Q: What does r²SCAN+rVV10 give for Ba6AuN (#162)?
A: The logarithmic derivative of the magnetic moment with respect to volume is 0.10 and the hydrostatic bulk modulus is 11.8 GPa.

Q: What does DFT-r2SCAN give for La2B5 (#15)?
A: The logarithmic derivative of the magnetic moment with respect to volume is 2.05 and the hydrostatic bulk modulus is 102 GPa.

Q: What does DFT-r2SCAN give for Sc3In (#59)?
A: The logarithmic derivative of the magnetic moment with respect to volume is 0.05 and the hydrostatic bulk modulus is 66.5 GPa.

Task: estimate the DFT-r2SCAN result for CoIr5 (#12).
Answer: logarithmic derivative of the magnetic moment with respect to volume 1.28 and hydrostatic bulk modulus 334 GPa

Q: What does DFT-r2SCAN give for Ti2V (#65)?
A: The logarithmic derivative of the magnetic moment with respect to volume is 1.54 and the hydrostatic bulk modulus is 107 GPa.

Task: estimate the DFT-r2SCAN result for SmTl (#123) (remark: 4f moments left out).
Answer: logarithmic derivative of the magnetic moment with respect to volume -0.56 and hydrostatic bulk modulus 57.9 GPa

Task: estimate the DFT-r2SCAN result for Ta2CrSi6 (C222).
Answer: logarithmic derivative of the magnetic moment with respect to volume 4.39 and hydrostatic bulk modulus 177 GPa

Task: estimate the DFT-r2SCAN result for Fe4RhIr (#12).
Answer: logarithmic derivative of the magnetic moment with respect to volume 0.44 and hydrostatic bulk modulus 210 GPa

Task: estimate the DFT-r2SCAN result for CoPd6Zn (#123).
Answer: logarithmic derivative of the magnetic moment with respect to volume 0.55 and hydrostatic bulk modulus 172 GPa

Q: What does DFT-r2SCAN give for ZrFePt6 (#123)?
A: The logarithmic derivative of the magnetic moment with respect to volume is 0.22 and the hydrostatic bulk modulus is 244 GPa.

Task: estimate the DFT-r2SCAN result for Zr3FeN (#63).
Answer: logarithmic derivative of the magnetic moment with respect to volume 2.79 and hydrostatic bulk modulus 139 GPa

Task: estimate the r²SCAN+rVV10 result for La6BiS4 (#63).
Answer: logarithmic derivative of the magnetic moment with respect to volume 0.56 and hydrostatic bulk modulus 70.9 GPa